According to r2SCAN+rVV10//rev-vdW-DF2, I_ad on the Si-terminated NiSi2(111) slab already carrying 15.6 Ni adatoms per nm² (1.15 nm² cell) (remark: the same calculation in rev-vdW-DF2 missed its lab check on clean surfaces) has an energy of adsorption (negative = exothermic) of -2.98 eV and a change in adsorbate binding energy from the clean surface (positive = weakened, negative = strengthened) of -0.40 eV.